Relaxed structures from a DFT study of interstitial C near the interface of nitrided SiO2 on 4H-SiC(11-20)

They can include metastable forms and reference structures, such as a clean host or a free molecule. Learned potentials proposed many of the starting structures, and made any amorphous part.

A periodic cell (C69H4N12O60Si107, charge +1, net moment 1 μB), relaxed in HSE06:
252
Lattice="10.6618 0 0 0 10.0772 0 0.2082 1.0451 27.3764" pbc="T T T"
Si 2.651 0.146 0.585
C 2.744 2.107 0.552
Si 0.969 2.849 0.603
Si 8.031 0.382 0.719
Si 9.971 5.365 0.668
Si 6.221 7.797 0.707
C 6.319 9.669 0.703
Si 6.285 2.831 0.777
N 0.896 4.614 0.808
Si 4.624 5.262 0.76
Si 0.957 7.821 0.762
N 1.025 9.579 0.847
N 7.866 2.128 0.917
N 6.242 4.581 0.897
N 4.655 7.01 0.912
N 10.038 7.11 0.912
C 0.058 2.096 2.103
C 8.97 4.645 2.127
Si 1.846 5.245 2.134
C 3.634 9.634 2.12
Si 0.09 0.207 2.153
Si 5.39 0.242 2.192
C 5.362 2.124 2.24
Si 3.6 2.718 2.18
Si 8.931 2.753 2.166
C 3.611 4.617 2.199
Si 7.205 5.263 2.182
C 1.899 7.121 2.21
C 7.23 7.149 2.152
Si 3.669 7.729 2.196
Si 9.001 7.776 2.178
C 8.978 9.677 2.153
Si 2.735 0.187 3.694
Si 8.079 0.231 3.719
C 2.708 2.091 3.712
C 8.077 2.134 3.742
Si 0.93 2.704 3.675
Si 6.292 2.744 3.745
C 0.956 4.609 3.677
C 6.339 4.637 3.736
Si 4.572 5.257 3.708
Si 9.845 5.269 3.73
Si 0.975 7.755 3.739
Si 6.316 7.782 3.721
C 0.959 9.637 3.721
C 6.3 9.672 3.722
C 4.54 7.154 3.758
C 9.845 7.163 3.761
Si 2.014 5.256 5.061
C 10.68 2.023 5.187
Si 3.635 2.718 5.244
C 3.725 4.615 5.23
Si 0.048 10.234 5.239
Si 5.412 0.221 5.262
C 5.405 2.114 5.276
Si 8.938 2.731 5.284
C 8.959 4.634 5.302
Si 7.161 5.268 5.285
C 1.863 7.12 5.29
C 7.172 7.159 5.278
Si 3.644 7.779 5.282
Si 8.934 7.795 5.275
C 3.63 9.659 5.25
C 8.93 9.664 5.27
C 1.208 4.25 6.362
Si 0.943 2.471 6.707
C 2.757 2.078 6.797
C 8.045 2.133 6.825
Si 6.267 2.759 6.819
C 6.267 4.65 6.834
Si 4.499 5.287 6.817
C 4.502 7.179 6.838
C 9.792 7.215 6.838
Si 0.953 7.76 6.837
Si 6.281 7.799 6.818
C 0.949 9.665 6.814
C 6.279 9.686 6.814
Si 2.752 10.267 6.804
Si 8.053 10.315 6.815
Si 9.581 5.361 6.916
C 0.676 5.025 7.27
C 10.712 2.148 8.322
C 5.371 2.158 8.351
Si 3.585 2.765 8.36
Si 8.914 2.76 8.368
C 8.833 4.648 8.436
C 3.573 4.672 8.353
Si 7.092 5.291 8.403
C 7.152 7.184 8.362
C 1.868 7.283 8.417
Si 3.644 7.841 8.387
Si 8.921 7.828 8.384
C 3.625 9.71 8.366
C 8.933 9.706 8.367
Si 5.394 10.34 8.351
Si 10.711 10.31 8.375
Si 1.885 5.449 8.575
C 2.702 2.156 9.906
C 8.031 2.151 9.912
Si 0.929 2.774 9.893
Si 6.248 2.776 9.897
C 6.227 4.663 9.927
Si 4.478 5.298 9.921
Si 9.79 5.3 9.938
C 4.505 7.193 9.92
C 9.833 7.195 9.897
Si 6.277 7.821 9.901
Si 0.942 7.852 9.935
C 0.935 9.726 9.934
C 6.271 9.708 9.884
Si 2.719 10.337 9.912
Si 8.045 10.338 9.912
C 0.917 4.669 9.959
C 5.365 2.164 11.421
C 10.69 2.159 11.428
C 3.591 4.677 11.446
C 1.837 7.198 11.434
C 7.169 7.202 11.42
Si 8.954 7.821 11.441
C 8.931 9.712 11.445
Si 5.388 10.342 11.419
Si 3.576 2.783 11.463
Si 8.903 2.767 11.469
C 8.9 4.662 11.466
Si 1.812 5.29 11.491
Si 7.127 5.306 11.458
Si 3.62 7.82 11.464
C 3.6 9.716 11.454
Si 10.703 10.341 11.489
C 8.003 2.146 13.038
C 2.649 2.165 13.034
Si 0.873 2.741 13.012
Si 6.234 2.789 12.98
C 0.907 4.643 13.006
C 6.246 4.68 13.024
Si 4.464 5.31 13.009
Si 9.822 5.305 12.98
C 4.542 7.192 13.018
C 9.878 7.191 12.962
Si 0.983 7.813 12.989
Si 6.308 7.817 12.98
C 6.283 9.711 12.952
Si 8.059 10.319 13.017
Si 2.693 10.358 13.006
C 0.938 9.702 13.078
N 5.204 2.159 14.244
N 2.004 7.126 14.24
N 10.553 2.02 14.309
N 3.47 4.644 14.31
N 7.313 7.155 14.268
N 8.999 9.597 14.343
Si 1.865 5.395 14.432
Si 8.921 7.836 14.44
Si 5.334 10.476 14.373
Si 8.976 2.786 14.537
Si 3.628 2.893 14.472
Si 7.226 5.4 14.475
Si 3.577 7.844 14.484
C 3.637 9.708 14.477
C 8.98 4.689 14.555
Si 10.585 10.35 14.569
H 3.128 10.065 15.382
O 6.332 10.137 15.582
O 0.9 5.187 15.74
O 9.625 7.13 15.744
H 8.4 2.282 15.8
O 6.443 4.954 15.81
Si 9.961 5.524 15.929
O 4.17 7.337 15.901
O 3.138 2.539 15.994
O 0.433 9.92 16.076
O 4.144 4.69 17.121
Si 5.721 5.064 17.235
Si 6.373 10.027 17.167
Si 3.329 3.33 17.418
O 9.523 5.08 17.415
Si 4.617 7.608 17.43
O 5.109 9.134 17.609
O 7.74 9.333 17.598
Si 0.52 9.982 17.716
O 6.4 1.425 17.769
O 5.818 6.579 17.766
O 0.39 1.452 18.119
O 1.894 3.579 18.081
O 6.396 4.011 18.245
O 1.933 9.432 18.271
O 3.401 7.339 18.45
O 4.217 2.514 18.503
O 10.056 9.161 18.548
Si 5.824 2.577 18.713
Si 0.935 2.667 19.012
Si 9.863 5.028 18.994
Si 8.51 9.287 19.01
O 0.426 6.039 19.325
Si 2.727 8.504 19.342
O 10.307 3.539 19.429
O 7.895 8.026 19.802
O 8.61 5.495 19.91
O 8.253 10.594 19.938
O 3.934 9.296 20.058
O 6.303 2.339 20.218
O 1.796 2.163 20.276
O 1.777 7.901 20.504
Si 0.655 6.779 20.75
Si 8.432 6.865 20.773
Si 7.198 1.211 20.957
O 9.898 7.392 21.243
O 6.136 10.155 21.442
Si 4.557 9.774 21.463
Si 2.348 1.828 21.739
O 3.735 1.029 21.822
O 1.035 5.702 21.903
O 7.463 6.624 22.032
O 8.049 1.962 22.115
O 1.18 0.965 22.468
O 4.314 8.585 22.53
O 2.661 3.155 22.616
O 9.691 4.099 22.66
O 7.011 4.216 22.941
Si 8.328 3.269 23.036
Si 0.192 5.138 23.167
Si 6.844 5.792 23.286
O 5.309 6.302 23.549
Si 4.946 7.876 23.827
O 10.196 6.341 23.993
O 6.396 8.524 24.062
Si 1.029 10.836 24.059
Si 2.333 3.376 24.18
O 1.224 4.527 24.241
O 10.144 10.717 24.437
O 1.902 9.575 24.526
O 8.576 2.77 24.565
O 7.693 5.981 24.664
O 1.668 2.044 24.809
O 8.897 8.244 25.049
O 7.57 10.505 25.03
O 3.619 3.723 25.082
Si 9.101 6.645 25.112
O 4.01 8.211 25.12
Si 8.9 1.322 25.186
Si 7.443 8.917 25.193
Si 2.855 9.156 25.752
Si 4.07 3.971 26.602
O 9.528 6.114 26.586
O 6.928 8.382 26.625
O 3.404 10.465 26.611
H 0.436 3.578 26.749
O 9.18 1.311 26.776
O 5.617 3.45 26.831
O 4.146 5.596 26.837
O 1.908 8.349 26.792
H 5.991 11.056 27.186

A periodic cell (C69H4N12O60Si107, charge -1, net moment 1 μB), relaxed in HSE06:
252
Lattice="10.6618 0 0 0 10.0772 0 0.2082 1.0451 27.3764" pbc="T T T"
Si 2.656 0.206 0.588
C 2.745 2.162 0.554
Si 0.974 2.912 0.646
Si 8.038 0.427 0.733
Si 9.982 5.413 0.684
Si 6.241 7.835 0.685
C 6.332 9.71 0.691
Si 6.29 2.875 0.788
Si 4.625 5.31 0.767
N 4.661 7.064 0.81
Si 0.964 7.87 0.767
N 1.03 9.634 0.843
N 7.876 2.173 0.912
N 6.245 4.625 0.89
N 0.904 4.67 0.854
N 10.044 7.162 0.882
C 0.065 2.154 2.131
C 8.966 4.691 2.12
C 7.25 7.19 2.116
Si 3.689 7.777 2.115
C 3.645 9.692 2.09
C 8.992 9.722 2.149
Si 0.102 0.264 2.169
Si 5.403 0.284 2.19
C 5.37 2.168 2.24
Si 3.609 2.782 2.194
Si 8.937 2.8 2.18
C 3.618 4.673 2.21
Si 1.855 5.298 2.206
Si 7.195 5.305 2.195
C 1.922 7.179 2.191
Si 9.022 7.819 2.17
C 4.559 7.202 3.624
Si 2.733 0.28 3.666
Si 8.1 0.267 3.731
C 2.709 2.159 3.697
C 8.088 2.171 3.746
Si 0.945 2.788 3.72
C 6.311 4.687 3.747
Si 9.864 5.306 3.728
C 9.914 7.205 3.712
Si 1.018 7.816 3.737
Si 6.348 7.81 3.694
C 0.971 9.712 3.724
C 6.318 9.705 3.711
Si 6.294 2.792 3.762
C 0.975 4.676 3.754
Si 4.522 5.304 3.776
Si 3.638 7.916 5.08
C 7.331 7.185 5.173
Si 9.049 7.814 5.244
C 3.614 9.776 5.195
Si 0.096 0.255 5.276
Si 5.421 0.259 5.253
C 0.08 2.148 5.268
C 5.404 2.143 5.271
Si 3.617 2.749 5.268
Si 8.969 2.781 5.286
C 3.637 4.629 5.302
C 8.968 4.664 5.263
Si 1.883 5.296 5.31
Si 7.187 5.297 5.285
C 1.9 7.2 5.287
C 8.989 9.707 5.264
C 4.822 7.446 6.292
Si 6.485 7.872 6.683
Si 8.103 0.274 6.81
C 2.726 2.106 6.817
C 8.084 2.151 6.819
Si 6.293 2.741 6.813
Si 0.96 2.759 6.819
C 6.293 4.612 6.804
C 0.955 4.651 6.826
Si 9.843 5.284 6.818
C 9.864 7.178 6.813
Si 0.983 7.79 6.845
C 0.959 9.68 6.828
C 6.344 9.744 6.791
Si 2.733 10.291 6.8
Si 4.469 5.103 6.961
C 4.324 6.768 7.403
C 5.374 2.097 8.344
Si 7.123 5.292 8.333
C 7.163 7.186 8.307
Si 5.392 10.275 8.333
C 10.715 2.129 8.358
Si 3.575 2.67 8.406
Si 8.939 2.767 8.365
C 8.924 4.655 8.355
Si 1.818 5.25 8.387
C 1.719 7.15 8.449
Si 8.948 7.79 8.352
C 3.6 9.631 8.361
C 8.952 9.683 8.358
Si 0.063 10.309 8.374
C 3.534 4.494 8.464
Si 3.476 7.735 8.575
C 2.678 2.065 9.947
C 8.026 2.123 9.899
Si 0.914 2.732 9.914
Si 6.244 2.747 9.874
C 0.9 4.619 9.92
C 6.248 4.641 9.886
Si 4.465 5.256 9.902
Si 9.79 5.26 9.906
C 9.773 7.153 9.92
Si 0.87 7.775 9.949
Si 6.231 7.771 9.861
C 0.916 9.661 9.943
C 6.26 9.662 9.878
Si 2.699 10.267 9.926
Si 8.038 10.302 9.889
C 4.456 7.154 10.058
C 5.356 2.127 11.414
C 10.67 2.109 11.448
Si 1.801 5.245 11.441
Si 7.111 5.269 11.428
C 7.126 7.164 11.415
Si 8.905 7.782 11.434
C 8.907 9.675 11.445
Si 5.371 10.299 11.406
Si 3.562 2.739 11.464
Si 8.888 2.73 11.456
C 3.586 4.63 11.461
C 8.884 4.622 11.451
C 1.803 7.154 11.457
Si 3.587 7.775 11.545
C 3.584 9.669 11.485
Si 10.685 10.292 11.483
C 7.983 2.108 13.035
Si 0.854 2.703 13.01
Si 6.215 2.752 12.966
C 0.892 4.605 12.986
C 6.228 4.641 13.014
Si 4.439 5.267 13.012
Si 9.807 5.266 12.953
C 9.846 7.152 12.963
Si 0.953 7.767 12.994
Si 6.276 7.775 12.975
C 6.261 9.672 12.955
Si 2.672 10.32 13.014
Si 8.037 10.281 13.004
C 2.628 2.123 13.052
C 4.515 7.147 13.093
C 0.916 9.658 13.091
N 5.188 2.123 14.245
N 10.534 1.988 14.323
N 3.449 4.603 14.331
N 1.969 7.089 14.268
N 7.29 7.121 14.269
N 8.975 9.561 14.349
Si 1.842 5.351 14.413
Si 7.209 5.365 14.447
Si 8.898 7.798 14.428
Si 5.31 10.44 14.363
Si 8.953 2.749 14.522
Si 3.609 2.854 14.467
C 8.961 4.651 14.543
Si 3.541 7.808 14.522
C 3.612 9.674 14.497
Si 10.559 10.317 14.559
H 3.112 10.05 15.398
O 6.297 10.106 15.592
O 0.875 5.135 15.731
O 9.6 7.094 15.745
H 8.377 2.258 15.793
O 6.433 4.932 15.801
Si 9.941 5.487 15.904
O 3.141 2.506 16.01
O 4.103 7.333 15.971
O 0.405 9.907 16.089
O 4.14 4.681 17.134
Si 5.72 5.051 17.219
Si 6.368 10.014 17.168
Si 3.328 3.318 17.411
O 9.517 5.057 17.41
Si 4.617 7.593 17.467
O 7.752 9.346 17.598
O 5.129 9.111 17.664
Si 0.517 9.971 17.713
O 6.393 1.409 17.78
O 5.823 6.559 17.771
O 1.898 3.579 18.083
O 0.409 1.437 18.151
O 6.396 4.001 18.236
O 1.931 9.401 18.257
O 4.213 2.511 18.513
O 3.437 7.33 18.537
O 10.059 9.162 18.573
Si 5.819 2.573 18.707
Si 0.947 2.67 19.02
Si 9.865 5.027 18.98
Si 8.51 9.294 19.012
O 0.422 6.049 19.316
O 10.319 3.544 19.437
Si 2.723 8.516 19.36
O 7.886 8.031 19.8
O 8.613 5.497 19.903
O 8.254 10.598 19.949
O 3.894 9.36 20.077
O 6.304 2.35 20.215
O 1.819 2.19 20.288
O 1.762 7.92 20.517
Si 0.648 6.786 20.742
Si 8.426 6.867 20.765
Si 7.198 1.227 20.958
O 9.891 7.396 21.235
O 6.132 10.174 21.442
Si 4.551 9.804 21.477
Si 2.362 1.866 21.757
O 3.75 1.065 21.863
O 1.035 5.709 21.89
O 7.458 6.632 22.023
O 8.046 1.988 22.111
O 1.185 1.009 22.473
O 4.321 8.596 22.522
O 2.675 3.197 22.626
O 9.69 4.122 22.643
O 7.011 4.241 22.946
Si 8.329 3.294 23.035
Si 0.191 5.157 23.161
Si 6.851 5.818 23.297
O 5.318 6.332 23.558
Si 4.956 7.91 23.835
O 10.196 6.367 23.97
O 6.41 8.557 24.042
Si 1.044 10.873 24.069
Si 2.348 3.417 24.196
O 1.222 4.554 24.235
O 10.16 10.76 24.438
O 1.927 9.614 24.51
O 8.591 2.807 24.559
O 7.712 6.01 24.661
O 1.682 2.083 24.811
O 8.915 8.28 24.994
O 7.59 10.544 24.978
O 3.63 3.774 25.087
Si 9.121 6.683 25.112
O 4.02 8.261 25.113
Si 8.911 1.359 25.191
Si 7.466 8.958 25.169
Si 2.868 9.209 25.761
Si 4.072 4.017 26.624
O 9.566 6.163 26.573
O 6.977 8.433 26.599
O 3.404 10.531 26.59
O 9.177 1.346 26.77
O 5.621 3.496 26.83
H 0.441 3.651 26.784
O 4.147 5.64 26.837
O 1.907 8.406 26.778
H 6.004 11.11 27.179
